Crystal	System	Method	Remark	Result
bare In0.5Ga0.5As(110)	surface As atom (bonded to Ga and In, and to N of the adsorbate; 1.2 Å above the adsorbate-free surface's top heavy atom) beside reacted NF3 (split into F2N (on As) and F (on Ga and In)), coverage 0.69 per nm²	HSE06 ΔSCF on r²SCAN+rVV10 geometries	its lab check passed, but had no case like this; the alloy is an ordered stand-in; other products may be lower	ΔEB(As 3d5/2) relative to the substrate line 0.62 eV
bare GaAs(110)	surface As atom (bonded to 3 Ga, and to Zr of the adsorbate; 0.2 Å below the adsorbate-free surface's top heavy atom) beside intact adsorbed Zr(NMe2)4, coverage 0.74 per nm²	PBEsol ΔSCF on r²SCAN+rVV10 geometries	its lab check passed, but had no case like this	ΔEB(As 3d5/2) relative to the substrate line -0.37 eV
uncovered (110) face of tungsten	As atom (bonded to 3 H, and to W of the surface) of intact adsorbed AsH3, coverage 0.88 per nm²	RPBE ΔSCF on r²SCAN+rVV10 geometries	not checked against measurements; at best metastable, as a reacted form is lower	work-function-corrected As 3d5/2 binding energy shift vs. As with 3 bonded H neighbours in AsH3 vapour (Φ of the adsorbate-free surface added) -1.81 eV